First-principles data

The Cl_i defect in AlInP2 (P-4m2) was studied in DD-RSH-CAM, where its distance between Cl and its nearest neighbor P in the +1 charge state equals 2.17 Å, its distance between Cl and its nearest neighbor Al in the 0 charge state equals 2.14 Å and its distance between Cl and its nearest neighbor Al in the -1 charge state equals 2.33 Å.